Simulation summary

Co2Pd (I4/mmm); r2SCAN; net spin moment 1.40 Bohr magnetons per atom
Ti8ON3 (Cmmm, No. 65); r2SCAN; net spin moment 0.00 Bohr magnetons per atom